Calculated properties

L10 VRh, geometry optimized at the r²SCAN level by r2SCAN + spin-orbit coupling + Boltzmann transport with a constant mean free path (remark: the same calculation in r2SCAN missed its lab check; the lattice has imaginary phonons at 295 K in one or more functionals) → apparent carrier concentration from the magnitude of the mean Hall coefficient at 295 K 8.40 ×10²² cm⁻³, Hall mobility at 295 K normalized to a 1 nm mean free path 1.42 cm² V⁻¹ s⁻¹
amorphous In-Ga-Zn oxide (In:Ga:Zn = 1:3:6), O atom (neighbours Zn at 1.99 Å (which has 4 O), In at 2.09 Å (5 O), Zn at 2.16 Å (4 O), Zn at 2.16 Å (5 O); 2.43 Å from the defect) at interstitial H (charge 0; as H on metal; nearest metals Zn at 1.7 Å, Zn at 1.7 Å, Ga at 2.5 Å, Zn at 2.9 Å and In at 3.4 Å) by HSE06 on r2SCAN geometries (remark: a learned potential made the glass; the structure isn't a minimum in HSE06; this form is never the stable one in HSE06) → ¹⁷O Fermi contact term -35.9 MHz, principal value of A(¹⁷O) with the smallest magnitude -19.8 MHz, ¹⁷O hyperfine tensor eigenvalue of second-largest magnitude -20.1 MHz, largest-magnitude principal component of the oxygen-17 hyperfine interaction -67.9 MHz
gas-phase abstraction from Zn(C2H5)2 by atomic chlorine to form Zn(C2H4)(C2H5) and HCl by CCSD(T)//ωB97X-D3(BJ) → ΔH of reaction at 298 K -37.9 kJ/mol
HfF4 (100), reaction Hf* + 4 F* + 3 Ga(NMe2)3(g) → Hf vacancy + HfF(NMe2)3(g) + 3 GaF(NMe2)2(g) at a top Hf atom (originally bonded to 6 F), in-plane supercell area: 1.52 nm2 by RPBE//r2SCAN+rVV10 (remark: r2SCAN+rVV10 missed its lab check on which materials etch) → net reaction energy per atom removed 1.83 eV